First-principles data

r2SCAN meta-GGA gives K₃SbS₃ in #198 a magnetization M of 0.00 μ_B/atom.

r2SCAN meta-GGA gives DyZnAsO in P4/nmm (remark: 4f moments left out) a magnetization M of 0.00 μ_B/atom.

HSEsol gives Zn₂Si₂As₃P in #5 a magnetization M of 0.00 μ_B/atom.

r2SCAN+rVV10 gives KSbS₂ in #15 a magnetization M of 0.00 μ_B/atom.